| formula | system | theory | remark | ⁸⁹Y isotropic hyperfine coupling constant [MHz] | Y-89 axial HFCC b (A∥ = a<sub>iso</sub> + 2b) [MHz] |
|---|---|---|---|---|---|
| C-type Y<sub>2</sub>O<sub>3</sub> | complex formed by substitutional nitrogen on the oxygen site and substitutional calcium on the yttrium site, charge +1, spin 1/2, on the Y site with 6 O at a mean 2.28 Å, about C1 symmetry, nucleus: Y with 6 O at 2.18 to 2.52 Å, 3.36 Å from the atom with the most spin | PBEsol on HSE06 geometries | the isotropic part lacks core polarization | -7.03 | -1.18 |